Computed values

| crystal | case | functional | remark | result |
|---|---|---|---|---|
| Si(100)-(2×1), with one OH and one H on each dimer, and every OH on the same side of the row | band of the Si-O stretch of OH bonded to Hf and Si (one mode per cell) at the reacting site after the step O-H* + HfCl4 → O-HfCl3* + HCl, 1.2 nm² cell | r2SCAN+rVV10 | not checked against measurements; the product may have lower forms | IR intensity per cell with the field normal to the surface 34 km/mol |
| OH-terminated amorphous SiO2 (4.1 OH nm⁻²) | band of the Hf-N stretch of N bonded to two C and Hf (mixed with the rock of CH3 bonded to C; the higher in wavenumber of 2 such; one mode per cell) at the reacting site before the step O-H* + (O)2Hf(NEtMe)2* → (O)3Hf(NEtMe)* + HNEtMe (earlier: Hf(NEtMe)4 binds at O-H and loses NEtMe as HNEtMe, then the grafted group loses NEtMe as HNEtMe to another O-H), cell area 1.5 nm² | r2SCAN+rVV10 | not checked against measurements; one small patch, and a learned potential made the glass | IR intensity per cell with the field normal to the surface 0.0 km/mol |
| germanium (100)-(2×1) surface with one OH group and one hydrogen atom per dimer and the groups lined up on one side of the row | band of the wag of CH2 bonded to C and N (mixed with the umbrella of CH3 bonded to C; 3 modes per cell) at the reacting site after the step O-H* + Hf(NEtMe)4 → O-Hf(NEtMe)3* + HNEtMe, cell area 1.3 nm² | DFT-PBEsol | not checked against measurements; the product may have lower forms | IR intensity per cell with the field normal to the surface 5.1 km/mol |
| amorphous Si3N4 surface terminated with 4.3 NH2 and 4.3 NH groups per nm² | band of the rock of CH3 bonded to N (mixed with the antisymmetric deformation of CH3 bonded to N; the highest in wavenumber of 4 such; 2 modes per cell) at the reacting site after the step N-H* + Hf(NMe2)4 → N-Hf(NMe2)3* + HNMe2, cell area 1.2 nm² | DFT-PBEsol | not checked against measurements; one small patch, and a learned potential made the glass; the product may have lower forms; rough, from few k-points | IR intensity per cell summed over both in-plane directions 55 km/mol |
| uncovered (0001) face of ruthenium | band of the Ru-C stretch of CH2 bonded to C and Ru (mixed with the skeletal bend at CH bonded to two C, Pt and Ru; one mode per cell) at the reacting site after the step Pt(MeCp)Me3 → C9H15Pt* + H* (Pt(MeCp)Me3 dissociates at a C-H bond of the ring's methyl), cell area 1.0 nm² | DFT-PBEsol | not checked against measurements; the product may have lower forms | IR intensity per cell with the field normal to the surface 19 km/mol |
| hydroxylated α-Al2O3(0001), with 15.3 bridging OH per nm² | band of the torsion of OH bonded to Mo (mixed with the bend of OH bonded to two Al; antisymmetric Al-O stretch of OH bonded to two Al; one mode per cell) at the reacting site after the step O-MoF5* + H2O → O-MoF4(OH)* + HF (earlier: MoF6 binds at O-H and loses F as HF), 1.4 nm² cell | DFT-PBEsol | not checked against measurements; the product may have lower forms; less sure, as it couples to atoms that were held; rough, from few k-points | IR intensity per cell summed over both in-plane directions 64 km/mol |
| (-111) facet of monoclinic HfO2 hydroxylated to 2.3 terminal and 2.3 bridging OH sites per nm² | band of the Hf-O stretch of OH bonded to Hf (mixed with the torsion of OH bonded to Hf; one mode per cell) at the reacting site before the step OH* + MeSO3H → O3SMe* + H2O, cell area 1.3 nm² | DFT-PBEsol | not checked against measurements | IR intensity per cell with the field normal to the surface 29 km/mol |
| uncovered (111) face of iridium | band of the bend of CH bonded to two C, Ir and Ru (the 3rd highest in wavenumber of 3 such; 2 modes per cell) at the reacting site after the step Ru(EtCp)2 → C14H17Ru* + H* (Ru(EtCp)2 dissociates at a C-H bond of an ethyl's CH3), cell area 1.0 nm² | DFT-PBEsol | not checked against measurements; the product may have lower forms | IR intensity per cell with the field normal to the surface 120 km/mol |